DFT results

Q: What does DFT-r2SCAN give for Ca4In2Al [R-3m] (remark: metallic, and in good metals electrons carry most of the heat)?
A: The K/μ is 1.52, the speed of longitudinal sound waves is 4.26 km s⁻¹, the speed of sound (transverse waves) is 2.52 km s⁻¹, the Debye sound velocity vD is 2.79 km s⁻¹, the ΘD is 265 K and the minimum lattice contribution to the thermal conductivity is 0.53 W/(m K).